DFT results

With rev-vdW-DF2, we obtain for Ru(PF3)5 adsorbed on N-precovered Ru(0001) with 3.8 N atoms per nm² (1.59 nm² cell) a longest intra-adsorbate Ru-P bond length of 2.26 Å and a longest intra-adsorbate F-P bond length of 1.61 Å.
Calculations on a Ga atom (neighbours O at 1.83, 1.90, 2.00 and 2.03 Å; nearest metal Ga at 2.74 Å; 1.71 Å from the defect) at an O vacancy (charge +1; the missing O was bonded to 3 Ga; nearest metals Ga at 1.7 Å, Ga at 1.7 Å, Ga at 1.8 Å, Ga at 3.7 Å and Ga at 3.7 Å) in amorphous-phase Ga2O3 with LAK on r²SCAN geometries (remark: not checked against measurements; a learned potential made the glass; the isotropic part lacks core polarization; this form is never the stable one in HSE06) yield a Ga-69 isotropic HFCC of 1087 MHz, a principal ⁶⁹Ga hyperfine coupling constant of smallest magnitude of 1043 MHz, a principal value of A(⁶⁹Ga) with the second-largest magnitude of 1045 MHz and a ⁶⁹Ga hyperfine coupling Azz (largest-magnitude principal value) of 1173 MHz.
Calculations on interstitial C at the coincidence interface of Si-terminated CoSi2(111) with bcc Ta(110) (one solute atom per 1.22 nm², matched at 5:8 surface cells, rotated by 24.7°, Ta strained by 0.5% and -1.5%) with PBEsol (remark: the same calculation in r2SCAN missed its lab check; an idealized interface, with no sites tried inside the Ta; the conductor would break within itself first) yield a Rice-Wang change in cleavage work per impurity atom (negative when embrittling), impurity left on the CoSi2 side of the cleaved interface of 2.31 eV.
Calculations on the etch step *Al + *H → AlH(g) (the Al is an adatom, and takes H from the terrace) on Al(111) with 0.9 H/nm² on the terrace (1.10 nm² cell) with r²SCAN+rVV10 (remark: the saddle may be that of another motion) yield a r(Al-H) at the TS, bond formed of 3.59 Å, a length of the shortest of 3 scissile Al-H bonds in the transition-state geometry of 1.66 Å, a length of the longest of 3 scissile Al-H bonds in the transition-state geometry of 2.86 Å and a lower bound on the imaginary frequency of the transition state of 393 1/cm.
With HSE06 on r²SCAN geometries, we obtain for a Zn atom (bonded to 5 O; to 4 O without the defect; 3.83 Å from the defect) at an O vacancy holding two H (charge 0; as two H on metals; the missing O was bonded to 3 In and 1 Zn; nearest metals In at 2.1 Å, In at 2.3 Å, Zn at 2.3 Å, In at 2.4 Å and Zn at 2.9 Å) in amorphous-phase InGaZnO4 (remark: such values missed their lab check; a learned potential made the glass; includes a lasting rearrangement of the glass) a QCC C_Q for Zn-67 of -23.9 MHz.
With r²SCAN+rVV10, we obtain for the etch step (*Si)2Si(OH)2 + H2O2(g) → (*Si)Si(OH)3 + *Si(OH) (H2O2 breaking the Si-Si back bond; once the site has reacted with 1 H2O) on (2×1) Si(100) with H on every dimer atom, one each (1.18 nm² cell) (remark: not checked against measurements) a product energy with respect to the separated reactants of -4.99 eV.
Calculations on the reaction SiClCH3* → CH3* + SiCl* on Ni-terminated δ-Ni2Si(100) (axes b < a < c) with rev-vdW-DF2 (remark: this method missed its lab check) yield a forward barrier Ea,fwd, referenced to the adsorbed reactant of 0.79 eV.
With r²SCAN ΔSCF on r²SCAN+rVV10 geometries, we obtain for a C atom (in C8H10O2Ru; bonded to 2 H, C and Ru; one of 2 alike) of the adsorbed product of the step Ru(dmbd)(CO)3 → Ru(dmbd)(CO)2* + CO* (dmbd = 2,3-dimethylbutadiene) on bare Pt(111) (coverage 0.94 per nm²) (remark: not checked against measurements; the program warned about the relaxation's electronic state; the product may have lower forms) a core-level C 1s binding-energy shift (relative to C bonded to 2 H, C and Ru in gaseous Ru(dmbd)(CO)3, after adding the adsorbate-free surface's work function) of -0.73 eV, an initial-state part of the C 1s shift (relative to C bonded to 2 H, C and Ru in gaseous Ru(dmbd)(CO)3, after adding the adsorbate-free surface's work function) of 1.44 eV and a final-state (screening) part of the C 1s shift (relative to C bonded to 2 H, C and Ru in gaseous Ru(dmbd)(CO)3, after adding the adsorbate-free surface's work function) of -2.17 eV.
With PBEsol on r²SCAN geometries, we obtain for Se_O at the (11-20) prismatic stacking fault in ZnO (space group P6_3mc) (with a shift of 1/2[1-101], charge 0) (remark: not checked against measurements) a segregation energy at the site closest to the fault plane (negative = bound) of -0.265 eV.
With RPBE + transition-state theory with r²SCAN vibrations, we obtain for interstitial Zr in ZrSi (space group Cmcm) (remark: the same calculation in r2SCAN missed its lab check on diffusion in compounds; its lowest form is Zr on Si's site plus Si interstitial; a lower path may exist) a log10 of the defect diffusion coefficient along the b axis in cm²/s at 300 °C of -15.5.
Calculations on the gas-phase dissociative electron attachment e⁻ + P(vinyl)3 → P(vinyl)2 + C2H3⁻ with PBE0-D3(BJ)//ωB97X-D3(BJ) (remark: not checked against measurements) yield a 0 K thermochemical threshold energy of 2.49 eV.
Calculations on thermal ALD of Rh on Rh(111) using sequential pulses of Rh(hfac)(CO)2, O2 and H2 (doses: 10 Pa for 2 s then 100 Pa for 10 s then 100 Pa for 10 s, with 5 s purges, hfac: hexafluoroacetylacetonate) with a mean-field microkinetic model on optB88-vdW//rev-vdW-DF2 (worse than guessing on published processes) (remark: this model missed its lab check; depends on steps whose barriers are unknown; the model has no sink for the precursor's carbon, so any that stays limits growth; no sign that the precursor is stable) yield an upper edge of the ALD window within the scanned range of 50 to 400 °C of 400 °C.
Calculations on the gas-phase dissociative electron attachment e⁻ + WOF2 → WF2⁻ + O with PBE0-D3(BJ)//ωB97X-D3(BJ) (remark: not checked against measurements; a ground state's spin is unsure) yield a 0 K thermochemical threshold energy of 6.33 eV.
Calculations on a random atom in non-crystalline In-Zn oxide of metal composition In:Zn = 1:1 (defect-free) with LAK ΔSCF on r²SCAN geometries (remark: not checked against measurements; a learned potential made the glass) yield a mean O 1s core-level binding-energy shift over 32 sites (relative to the O mean in the defect-free film) of -0.03 eV, an O 1s core-level binding energy shift relative to the O average in the defect-free film (minimum over 32 sites) of -0.39 eV, an O 1s BE shift vs. the defect-free film's O mean (highest of 32 sites) of 0.50 eV, a 1-standard-deviation spread of the O 1s XPS chemical shift over 32 sites of 0.27 eV, an O 1s core-level binding energy shift relative to the O average in the defect-free film, averaged over the 10 sites bonded to 2 In and 2 Zn of 0.15 eV and an O 1s core-level binding energy shift relative to the O average in the defect-free film, averaged over the 9 sites bonded to 3 In and 1 Zn of -0.12 eV.
With LC-ωPBE-D3(BJ)/SMD//B3LYP-D4, we obtain for the cleavage of the Si–Ge bond by aqueous F⁻ in the SiHF2-GeH3 cluster model of SiGe (3 further explicit waters, etchant at 1 mol/L, an alternative to the lowest path found, associative path) (remark: this method missed its lab check; rough, as a constrained structure stands in for a saddle; ωB97M-V's barriers for Ge and SiGe are far above those from measured etch rates) a Gibbs energy of activation at 25 °C taken as the largest increase from the reactants or any preceding minimum of 66.5 kJ mol⁻¹.
With transition-state theory on PBEsol, we obtain for a lone Mo adatom on two epitaxial Co monolayers strained to the in-plane lattice of the underlying Cu(100) (remark: not checked against measurements; functionals disagree on its spin; the added element's arrangement is assumed; the prefactor is assumed, and may be tenfold off) a per-path rate constant for adatom exchange with a surface atom at 25 °C of 2300 s⁻¹, a per-path rate constant for adatom exchange with a surface atom at 100 °C of 140000 s⁻¹, a per-path rate constant for adatom exchange with a surface atom at 250 °C of 1.5e+07 s⁻¹ and a per-path rate constant for adatom exchange with a surface atom at 400 °C of 2e+08 s⁻¹.